First-principles data

formula; space group; case; functional; remark; result
HfTi2N3; I4/mmm, No. 139; -; PBE; -; "C33 512.8 GPa; C44 138.9 GPa; VRH Poisson's ratio 0.235; polycrystalline longitudinal elastic wave velocity vl 7.627 km s⁻¹; transverse sound velocity vt of the polycrystalline aggregate 4.489 km s⁻¹; elastic Debye temperature θD 677.5 K"
InSc2GaAl2N6; Cm; -; PBE; -; "ρ 4.419 g cm⁻³; avg. NN distance rNN 1.974 Å; unit-cell parameter a 12.07 Å; unit cell dimension b 3.343 Å; lattice constant c 7.888 Å; β (conventional cell) 103.1 °"
α-sodium aluminum dioxide(11-20); -; 4.3 Å thick film; PBEsol; -; "avg. NN distance rNN 1.947 Å; film thickness t from the outermost nuclear positions 3.438 Å; shortest interatomic contact 1.748 Å"
theta-Al2Cu; I4/mcm; neutral Cu vacancy, 24-atom cell, Cu-rich; SevenNet-l3i5 (machine-learned potential); -; formation enthalpy 1.0 eV
C15 ZrV2; Fd-3m, No. 227; -; LDA; -; electronic DOS in a window of about ±0.4 eV centered on the Fermi energy 1.676 states/eV per atom
ordered Ge0.75Si0.25; P3m1, No. 156; neutral vacancy on the germanium sublattice (site 6 of 9), 48-atom simulation cell; HSE06; doubtful: the moment doesn't fit the electron count, so bands are partly filled on this k-mesh; "calculated highest occupied to lowest unoccupied eigenvalue gap 0.000 eV; net spin magnetisation per cell 0.994 μB; maximum local spin moment 0.161 μB"
Ga3Al3N5P; P3m1, No. 156; lead on the aluminum site (site 2 of 3), 1/9 substitution; PBEsol+D3(BJ); -; electronic DOS in a window of about ±0.4 eV centered on the Fermi energy 0.091 states/eV per atom
NiAl2(001); Immm, No. 71; 4.0 Å thick film; r2SCAN; -; WF 4.2 eV
MgCdZn4O6; Cm, No. 8; -; PBE; without LO-TO splitting; highest-frequency Γ mode without LO–TO splitting 528 cm^-1
YSc2In2N5; Imm2; C substituting for N (site 1 of 5), 1 in 15; r2SCAN; -; "net spin magnetisation per cell 1 μB; maximum local spin moment 0.479 μB"
SrCaTi2O6; I-42m; -; HSEsol; -; "calculated largest gap near EF 3.579 eV; calculated highest occupied to lowest unoccupied eigenvalue gap 3.579 eV"
In2AlAs3(100); I-4m2, No. 119; 8.4 Å thick film; PBEsol; -; E_surf 0.6 J/m^2